{"formula": "V_OH defect (one H inside an O vacancy) in amorphous SnO2", "case": "12 sampled electron trap sites, EF at the CBM", "xc": "DD-PBE0", "remark": "a learned potential made the glass; not checked against measurements", "percentage of sites with q = +1 as the lowest-energy charge state [%]": 100}
{"formula": "H_i in a-Ga-Sn-O (Ga:Sn = 1:1)", "case": "11 sampled electron trap sites, EF at the CBM", "xc": "HSE06 (relaxed in HSE06)", "remark": "a learned potential made the glass; not checked against measurements", "percentage of sites with q = +1 as the lowest-energy charge state [%]": 91, "percentage of sites with q = -1 as the lowest-energy charge state [%]": 9}
{"formula": "interstitial H in amorphous In2O3 (in cells of 150 atoms)", "case": "18 sampled electron trap sites, EF at the CBM", "xc": "hybrid DFT (HSE06)", "remark": "a learned potential made the glass; not checked against measurements", "percentage of sites with q = +1 as the lowest-energy charge state [%]": 100}